[MACE-MPA-0 (machine-learned potential)] In2GaSb3 (I-4m2): E_f = -0.1 eV per atom
[GGA-PBE] AlP (aluminum phosphide), (110) slab, approximately 10 Å thick, with Sb on the outermost P sites: electronic DOS in a window of about ±0.2 eV centered on the Fermi energy = 0.091 states/eV per atom
[GFN1-xTB (tight binding)] Al6 As1 P4 Sb1 (Cm): G_VRH = 33.28 GPa, modulus of elasticity (Hill average) = 86.17 GPa, highest zone-center phonon frequency of the computed cell = 417.8 cm^-1
[LDA] TiSSe (R3m): average Fermi velocity = 1.959 10⁵ m/s
[GGA-PBE] w-BN, C substituting for N (CN), sublattice concentration 1/18: theoretical largest gap near E_F = 4.738 eV, theoretical occupied-unoccupied gap = 0.000 eV; vs experiment: undoped BN (phase not stated): band gap = 6.4 eV (300 K, indirect)
[mBJ] Ba3ZrTi2O9 (P-3m1): theoretical band gap = 3.1 eV
[rev-vdW-DF2] C3 Pb1 Si3 Sn1 (P3m1), isolated sheet, 2-layer stack: mean distance to the closest neighbouring atom = 2.063 Å, distance between the outermost atomic planes = 24.91 Å, average layer-to-layer distance = 14.22 Å
[GGA-PBEsol] Ge3 S1 Se2 Sn3 Te3 (Cm): v_t (polycrystal) = 2.167 km/s, Debye characteristic temperature from elastic data = 241.2 K
[GGA-PBEsol] ZrTaN2 (zirconium tantalum nitride) (P-3m1), (10-10) face, 7.8 Å thick layer: work function φ = 4.0 eV
[revPBE] O4 Si1 Ti1 (F-43m), Bi substituting for Ti (BiTi), sublattice concentration 1/4: cell spin magnetic moment = 1 Bohr magnetons, highest spin magnetic moment among all atomic sites = 0.186 Bohr magnetons
[PBE+D3] Al2 As4 Ga2 In1 P1 (Cm) (remark: doubtful: it includes the strain energy of another functional's geometry): E_f = -0.4 eV per atom
[GGA-PBEsol] Sn5Ge7 (tin germanide) (C2), neutral Ge vacancy (VGe) (site 1 of 4), supercell of 24 atoms, under tin-rich conditions (remark: doubtful: the reference from which the result counts may be unsound): formation enthalpy = 1.3 eV